Calculated properties

formula	system	theory	remark	result
gaseous MoCl3(OH)2	-	PBE0-D3(BJ)	-	shortest Mo-Cl distance, centre to ligand 2.239 Å; maximum Mo-Cl distance between the central atom and its ligands 2.376 Å; coordination bond length Mo-O, central atom to ligand 1.833 Å; IAO charge on the central Mo 1.52 e; net atomic charge of the central molybdenum atom by Bader partitioning 2.37 e
gaseous MoCl5(NHMe)⁺	doublet, cation of: pentachloro(methylamido)molybdenum	ωB97X-D3(BJ)	the ion is at best metastable	center-to-ligand d_min(Mo–Cl) 2.170 Å; maximum centre-to-ligand Mo–Cl distance 2.241 Å; molybdenum–nitrogen distance 2.223 Å; smallest angle between two Mo–Cl bonds at the same Mo atom 88 °; widest angle at molybdenum between two Mo–Cl bonds 162 °; smallest Cl–Mo–N valence angle 80 °
gaseous MoCl5(SH)	-	PBE0-D3(BJ)	-	shortest Mo-Cl distance, centre to ligand 2.280 Å; maximum Mo-Cl distance between the central atom and its ligands 2.303 Å; coordination bond length Mo-S, central atom to ligand 2.350 Å; IAO charge on the central Mo 1.19 e; net atomic charge of the central molybdenum atom by Bader partitioning 2.19 e
gaseous MoCl4(NEt2)	name: tetrachloro(diethylamido)molybdenum	ωB97X-D3(BJ)	-	center-to-ligand d_min(Mo–Cl) 2.253 Å; maximum centre-to-ligand Mo–Cl distance 2.330 Å; molybdenum–nitrogen distance 1.821 Å; smallest angle between two Mo–Cl bonds at the same Mo atom 87 °; widest angle at molybdenum between two Mo–Cl bonds 169 °; smallest Cl–Mo–N valence angle 95 °